Computed values

CMo2NRuTi (space group Imm2), periodic 1/1 multilayer | DFT-r2SCAN | calculated density: 8.512 g/cm^3 | avg. NN distance r_NN: 2.041 Å | lattice parameter a: 4.251 Å | unit-cell parameter b: 4.278 Å | c-axis length: 7.870 Å | average distance from N to its 6 nearest neighbors: 2.097 Å
AlSiY (space group Cmcm) | rSCAN (remark: doubtful: it includes the strain energy of another functional's geometry) | formation energy from the elements: -0.70 eV per atom
Mg3Zn3SSe5 (space group Cm), 1 + 1 superlattice | DFT-PBEsol | CBM effective mass: 0.14 mₑ
AgBaBi (space group P6_3/mmc) | DFT-PBE | bulk modulus K: 34 GPa
I4S2Sb4SeTe (space group Pm), periodic 2/2 multilayer | PBE0@PBE | theoretical energy band gap: 2.28 eV
tungsten trioxide (WO3) (space group R-3c) | DFT-PBEsol (remark: doubtful) | m_h* (harmonic average over directions): 2.348 mₑ
Fe4NiPtB6 (space group C2/m), 2 + 2 superlattice | DFT-PBE | formation energy from the elements: -0.25 eV per atom
Co2GeSi (space group Pmn21) | DFT-PBE | theoretical energy band gap: 0.00 eV
HfSTe, isolated sheet, double layer, interlayer rotation 180°, S at the Hf top site | PBE+D3(BJ) | lattice parameter a: 3.748 Å | avg. NN distance r_NN: 2.653 Å | z_max − z_min of the atomic positions: 9.556 Å | vertical separation of the two layer centers: 6.324 Å
zirconium ditelluride (ZrTe2), isolated sheet, bilayer, parallel stacking, Te over Zr | DFT (LDA) | mean density of states in a window of roughly ±0.2 eV centred on E_F: 0.328 states/eV per atom
Br6CsRbSn2 (space group P4/mmm), periodic 2/2 multilayer | PBE+D3(BJ) | volume: 39.2 Å3/atom
Bi2LiNaTe4 (space group Pmma), periodic 2/2 multilayer | RPBE+D3 (remark: doubtful: it includes the strain energy of another functional's geometry) | formation energy from the elements: -0.51 eV per atom